compound, space group, system, method, result
Os4Si3, Pnma, -, GGA-PBEsol, formation energy -0.28 eV per atom
C10H8B2F2, P-1, -, r2SCAN+D4, bulk modulus 9 GPa
RbLaIn4I8, P1, -, r2SCAN+rVV10, shear modulus 4 GPa; Young's modulus 12 GPa
BaRh2Sb2, I4/mmm, -, r²SCAN, shear modulus 25 GPa; Young's modulus 67 GPa
MgSc3NOF12, R3m, -, HSE, calculated band gap 3.30 eV
Li7MgCu4Ge3Si, P-42m, (221) surface, r2SCAN+rVV10, surface energy 1.20 J/m²
K2ZnSb, R3m, -, r²SCAN, bulk modulus 14 GPa
Dy3Au3Sb4, I-43d, -, r²SCAN, "mean linear thermal expansion at 300 K in the full quasi-harmonic approximation by r2SCAN 14.7 10⁻⁶/K; share of the positive part of the expansion at 300 K that modes with a negative Grüneisen parameter cancel, by r2SCAN 0.00 %"